DFT results

Co6GeSi (P4/mmm) | r²SCAN | wavelength (dip in reflectance) 430 nm | reflectance (dip in reflectance) 40 %
Sr2Sc2Sn2O (I4/mmm) | r²SCAN | wavelength (dip in reflectance) 430 nm | reflectance (dip in reflectance) 38 %
Ba₂GaBiSb (Pmmn) | r2SCAN+rVV10 | wavelength (dip in reflectance) 400 nm | reflectance (dip in reflectance) 33 %
Sr₃Au₂Al₄ (C2/m) | r²SCAN | wavelength (dip in reflectance) 430 nm | reflectance (dip in reflectance) 28 %
Ca₂Au₂In₃Ga (Cm) | r²SCAN | wavelength (dip in reflectance) 550 nm | reflectance (dip in reflectance) 56 %
TiCoSi (P6̄2m) | r²SCAN | wavelength (dip in reflectance) 480 nm | reflectance (dip in reflectance) 52 %
Hg2SnS (P21/m) | r2SCAN+rVV10 | wavelength (dip in reflectance) 520 nm | reflectance (dip in reflectance) 49 %
Sc₅Pt₆Al (Immm) | r²SCAN | wavelength (dip in reflectance) 420 nm | reflectance (dip in reflectance) 22 %
NiRhBi₂ (P3̄m1) | r²SCAN | wavelength (dip in reflectance) 520 nm | reflectance (dip in reflectance) 48 %
ZnInGa₆ (Pmm2) | r²SCAN | wavelength (dip in reflectance) 690 nm | reflectance (dip in reflectance) 59 %
La2Ru2GaSn (Cm) | r²SCAN | wavelength (dip in reflectance) 420 nm | reflectance (dip in reflectance) 42 %
Na₂Cu₂SnS₄ (C2/m) | r²SCAN | wavelength (dip in reflectance) 480 nm | reflectance (dip in reflectance) 16 %